When a surface Ni atom (bonded to 4 Si, and to Cl of the adsorbate; 0.1 Å above the adsorbate-free surface's top heavy atom) beside intact adsorbed Si2Cl6 on NiSi(010) (clean surface, Pnma indexing, b = shortest axis) (surface coverage 0.89 nm⁻²) is calculated with PBEsol ΔSCF on r²SCAN+rVV10 geometries (remark: its lab check passed, but had no case like this; the thin slab distorts; the surface is metastable, as it has a lower form; at best metastable, as a reacted form is lower), the ΔBE(Ni 2p3/2) vs. the substrate peak is -0.83 eV.

We ran scalar-relativistic r²SCAN on a single gas-phase pair of neutral Ca and Rh atoms (for the lowest state found, signed by the polarity of the rhodium end) and found that its dipole moment at a separation of 0.25 Å is 1.01 D, its dipole moment at a separation of 0.3 Å is 0.66 D, its dipole moment at a separation of 0.35 Å is -1.07 D, its dipole moment at a separation of 0.4 Å is -2.15 D, its dipole moment at a separation of 0.45 Å is -4.38 D and its dipole moment at a separation of 0.5 Å is -1.14 D.

We ran ωB97X-D3(BJ) on the gas-phase oxygen transfer Ir(EtCp) + N2O → IrO(EtCp) + N2 and found that its Ir-O bond length in the first product (bond formed by the reaction) is 1.71 Å, its MBO of the newly formed Ir–O bond in product 1 is 2.09 and its first product's Hirshfeld charge on iridium is 0.16 e.

We ran RPBE ΔSCF on r²SCAN+rVV10 geometries on a surface Ru atom (bonded to 9 Ru, and to Zn of the adsorbate; level with the adsorbate-free surface's top heavy atom; one of 3 alike) beside the adsorbed product of the step ZnEt* → Zn* + Et* (earlier: ZnEt2 dissociates at its bond to Et) on clean Ru(0001) surface (surface coverage 0.99 nm⁻²) (remark: its lab check passed, but had no case like this; the product may have lower forms) and found that its EB(Ru 3d5/2) (EF = 0, calibrated to one experimental line) is 279.60 eV and its ΔBE(Ru 3d5/2) vs. the substrate peak is -0.40 eV.

We ran r²SCAN+rVV10//rev-vdW-DF2 on cyclo[CH2CH2CH2CH2CH2] adsorbed on Si-terminated NiSi2(111) (remark: the same calculation in rev-vdW-DF2 missed its lab check) and found that its E_ads (negative if bound) is -0.41 eV and its formation energy w.r.t. CH4(g) + H2(g) is 3.52 eV.

We ran r²SCAN on an O atom (bonded to 1 Ga and 3 Zn; 3.05 Å from the defect) at interstitial H (charge -1; as H on metal; nearest metals Ga at 1.6 Å, Zn at 2.0 Å, Zn at 2.1 Å, Zn at 3.2 Å and Zn at 3.3 Å) in In-Ga-Zn oxide (amorphous, 1:3:6 metal atomic ratio) (remark: not checked against measurements; a learned potential made the glass; usually not the lowest form at this charge; without the cell's charged background, about 0.2 eV higher per unit of positive charge; with the core hole its sign may differ) and found that its initial-state chemical shift of the O 1s binding energy from its mean in the defect-free film is -0.39 eV and its initial-state O 1s core-level binding energy shift relative to the same atom in the defect-free structure is 0.09 eV.

When the reaction H* + H* → H2(g) (recombinative desorption) with one atom from each of two neighbouring top atoms that aren't dimerised (GeH-H and GeH-H) on H-terminated Ge(001)-(2×1) under −1.5% biaxial strain (2.48 nm² slab cell) is calculated with transition-state theory on r²SCAN+rVV10 (remark: this method missed its lab check on barriers; a lower path may exist), the log₁₀ of the first-order rate constant for barrier crossing at 300 °C, in s⁻¹ is -2.7, the log₁₀ of the first-order rate constant for barrier crossing at 400 °C, in s⁻¹ is 0.1 and the log₁₀ of the first-order rate constant for barrier crossing at 500 °C, in s⁻¹ is 2.1.

We ran r²SCAN+rVV10 on polar o-Hf0.5Zr0.5O2 with 12.5% of the cations replaced by Tb and 3.12% of the O sites left vacant as compensation (zero stress, single Hf14Zr14Tb4O62 SQS, single domain, axis 1 ∥ long axis, axis 3 ∥ P (fluorite reference)) (remark: not checked against measurements; functionals disagree widely) and found that its piezo coefficient d33 is -1.4 pm/V and its effective piezoelectric coefficient d33,f of a clamped film along c is -1.95 pm/V.

When a vacuum-separated ZrO2 (101) slab containing 5 cation planes and constructed from the tetragonal structure (space group P42/nmc) (indices for (a, b, c) = (3.6, 3.6, 5.2) Å, substitutional NH on O sites, 2 per 45 Å² on each side) is calculated with r²SCAN+rVV10 (remark: not checked against measurements; sensitive to the arrangement of H; the k-mesh can miss a band edge), the Eea relative to the bulk conduction-band edge (mean of both sides) is 2.09 eV.

When adsorbed SiHI on Si-terminated tetragonal WSi2(112) is calculated with optB88-vdW//rev-vdW-DF2 (remark: the same calculation in rev-vdW-DF2 missed its lab check), the ΔEf (vs. SiH4(g), HI(g), H2(g)) is -1.59 eV.

When the saddle-point configuration for an inward H hop at the Si-terminated Mo3Si(110) surface (H coverage 1.5 atoms/nm², between the most stable surface site and the most stable subsurface site up to 2.15 Å deep) is calculated with rev-vdW-DF2, the largest atomic displacement in the host lattice is 0.20 Å and the lattice distortion energy of the host is 0.32 eV.

When an O atom (bonded to 3 In and 1 Ga; 3.22 Å from the defect) at an O vacancy (charge 0; the missing O was bonded to 3 In and 1 Zn; nearest metals In at 1.7 Å, In at 2.1 Å, Zn at 2.3 Å, In at 2.4 Å and Zn at 3.3 Å) in In-Ga-Zn oxide (amorphous, 4:1:1 metal atomic ratio) is calculated with HSE06 on r²SCAN geometries (remark: such values missed their lab check; a learned potential made the glass; it may ionize in a larger cell), the C_Q(¹⁷O) is 1.92 MHz.

We ran transition-state theory on rev-vdW-DF2//r²SCAN+rVV10 on the reaction F* + SiF3* → SiF4 (ligand's removal by a reducing agent's fragment; following SiF4 → SiF3* + F*; the grafted Si is bonded to three Mo of the surface) on bare Mo(110) (1.12 nm² cell) (remark: not checked against measurements; a higher saddle may lie on the way; the products lie above the transition state) and found that its log₁₀ of the first-order rate constant for barrier crossing at 100 °C, in s⁻¹ is 2.9, its log₁₀ of the first-order rate constant for barrier crossing at 200 °C, in s⁻¹ is 4.8, its log₁₀ of the first-order rate constant for barrier crossing at 300 °C, in s⁻¹ is 6.1 and its log₁₀ of the first-order rate constant for barrier crossing at 400 °C, in s⁻¹ is 7.0.

We ran transition-state theory on HSE06-D3(BJ)//r²SCAN+rVV10 on the reaction W(CO)6 → W(CO)5* + CO at a full inhibitor layer of (dimethylamino)trimethylsilane (bound by SiMe3(NMe2) + H* → SiC3H9* + C2H7N; 2.7 per nm²), less one molecule per cell, on a-Al2O3 (7.2 OH/nm²) (1.11 nm² supercell, gas pressure 10 Pa) (remark: not checked against measurements; one patch of a glass that a learned potential made; the slab has a lower form; with estimated vibrations) and found that its Arrhenius activation energy of the surface reaction starting from the adsorbed state at 250 °C is 1.53 eV, its log10 of the surface reaction rate constant relative to the adsorbed state, k in s⁻¹, T = 250 °C is -3.5, its log kb (base 10, backward reaction, s⁻¹) at 250 °C is 1.9, its decadic logarithm of the rate constant for release of the gaseous product from the surface in s⁻¹ at 250 °C is 12.9 and its log10 γ (γ = reaction probability per collision) at 250 °C is -13.7.

We ran ωB97M-V/SMD//B3LYP-D4 with no outer waters on the aqueous conversion of [VO(C2HO4)(OH)(H2O)2]⁺ (distorted octahedral, singlet, ligand bound by 2 carboxyl O, protonated at carboxyl O) to [VO(C2HO4)(OH)(H2O)3]⁺ (octahedral, singlet, ligand bound by 1 carboxyl O, protonated at carboxyl O) (balanced by liquid water; ligand, in any protonation state: oxalate) (remark: not checked against measurements) and found that its change in standard Gibbs free energy at 25 °C is 17.3 kJ/mol.

We ran harmonic transition-state theory on r²SCAN+rVV10//rev-vdW-DF2 on the AlBrCl* → AlBr* + Cl* step on the Al-terminated γ-TiAl(110) slab (remark: the same calculation in rev-vdW-DF2 missed its lab check on barriers; the slab's lower magnetic state isn't used) and found that its log10(kf/s⁻¹) at 200 °C is 8.5, its log10(kf/s⁻¹) at 300 °C is 9.2, its log10(kf/s⁻¹) at 400 °C is 9.7 and its log10 of the reverse rate constant in s⁻¹ at 300 °C, per site at unit coverages is 11.6.

When S on N's site next to a vacancy of N in wurtzite AlN (P63mc) (charge 0) is calculated with r²SCAN (remark: such values missed their lab check), the N 1s initial-state CLS (binding-energy scale, perfect-crystal reference) of one atom at a distance of 4.1 Å from the defect centre is -0.35 eV, the N 1s initial-state CLS (binding-energy scale, perfect-crystal reference) of one atom at a distance of 4.2 Å from the defect centre is -0.34 eV, the N 1s initial-state CLS (binding-energy scale, perfect-crystal reference) of one atom at a distance of 4.5 Å from the defect centre is 0.08 eV and the N 1s initial-state CLS (binding-energy scale, perfect-crystal reference) of one atom at a distance of 5.2 Å from the defect centre is 0.30 eV.

When thermal ALD of CuAl2 on Al-terminated θ-CuAl2(001) from [Cu(Me-amd)]2, then AlCl3, then H2 (doses: 10 Pa for 2 s then 100 Pa for 10 s then 100 Pa for 10 s, with 5 s purges, Me-amd: N,N'-dimethylacetamidinate) is calculated with a mean-field microkinetic model on optB88-vdW//rev-vdW-DF2 (worse than guessing on published processes) (remark: this model missed its lab check; growth from the precursor alone may be false; the precursor already loosens a ligand as it lands; the model has no sink for the precursor's carbon, so any that stays limits growth; saturation is unsure, as dense layers rebuild the surface; no growth of CuAl2; that may be false, as this functional puts deposition too far uphill), the net Al GPC at 400 °C is 0.00 atoms/nm² and the net Cu GPC at 400 °C is 0.00 atoms/nm².

We ran LAK on r²SCAN geometries on an O atom (neighbours Ga at 1.86 Å (which has 4 O), In at 2.12 Å (5 O), In at 2.37 Å (6 O); 2.2 Å from the defect) at an O vacancy (charge +2; the missing O was bonded to 2 In and 1 Ga; nearest metals Ga at 1.9 Å, In at 2.2 Å, In at 2.2 Å, In at 3.4 Å and In at 3.8 Å) in amorphous In-Ga-Zn oxide (In:Ga:Zn = 3:1:1) (remark: such values missed their lab check; a learned potential made the glass; includes a lasting rearrangement of the glass) and found that its C_Q(¹⁷O) is 4.61 MHz and its asymmetry parameter η of the electric field gradient tensor is 0.56.

We ran r²SCAN+rVV10 on a 2-atom Rh cluster on Si(110), with one H on each top Si atom (lowest form found, including any reaction with the surface) (remark: it reacts with the surface, and a lower structure may well be missing) and found that its closest Rh···Rh contact within the cluster is 2.75 Å, its d_min(H_surf) is 1.62 Å, its cluster-projected net spin moment, Hirshfeld scheme is 0.0 μ_B and its energy to detach the cluster from the support with its shape held frozen (positive if bound) is 7.71 eV.

When the reaction O-H* + Hf(MeCp)2Me(OMe) → O-Hf(MeCp)2(OMe)* + CH4 (Hf(MeCp)2Me(OMe) = methoxo(methyl)bis(methylcyclopentadienyl)hafnium) at a full inhibitor layer of (dimethylamino)trimethylsilane (bound by SiMe3(NMe2) + H* → SiC3H9* + C2H7N; 2.8 per nm²) on a-SiO2 (4.1 OH/nm²) (1.45 nm² supercell, gas pressure 10 Pa) is calculated with transition-state theory on ωB97M-V//r²SCAN+rVV10 (remark: not checked against measurements; a structure isn't fully relaxed; from a constrained structure, not a true saddle; one patch of a glass that a learned potential made; the slab has a lower form; with estimated vibrations), the log10 of the surface reaction rate constant relative to the adsorbed state, k in s⁻¹, T = 250 °C is -20.0.

We ran HSE06 ΔSCF on an O atom (bonded to 2 Al at 1.71 to 1.76 Å with an angle of 128°; 3.6 Å from the defect's centre; 3.6 Å into the amorphous Al2O3 from the interface) at an O vacancy (charge -2; 4.4 Å into the amorphous Al2O3 from the interface) in a stack of a-Al2O3/a-SiO2 stack (remark: atoms' shifts narrowly missed their lab check; one small model of the interface; includes a wider rearrangement of the stack) and found that its oxygen 1s binding energy minus its average over the interior of the amorphous Al2O3 lacking the defect is -2.40 eV.

When the ligand transfer F* + BCl3 → Cl* + BFCl2, which hands Cl to a top Al atom (originally bonded to 5 F) on alpha-AlF3 (01-12), 5-fold coordinated site (lateral cell area of 1.92 nm²) is calculated with rev-vdW-DF2//r²SCAN+rVV10 (remark: r2SCAN+rVV10 missed its lab check on barriers; a lower path may exist; the ligand ends on another atom; the saddle may be that of another motion), the overall activation barrier including product desorption (maximum energy increase from any state to a subsequent one) is 0.60 eV.

When gaseous HfCp(OH)3 (name: (cyclopentadienyl)trihydroxohafnium) is calculated with PBE0-D3(BJ)//ωB97X-D3(BJ) (remark: not checked against measurements), the vertical ionization energy is 8.91 eV and the adiabatic ionization potential is 8.19 eV.